Simulation summary

Se (Pm-3m, #221); PBE+D2 (remark: doubtful); energy per atom referenced to the C2/m structure: 4.94 meV/atom
CuCo (Pm-3m, #221); DFT-LDA (remark: doubtful: it includes the strain energy of another functional's geometry); energy per atom referenced to the C2/m structure: 144.3 meV/atom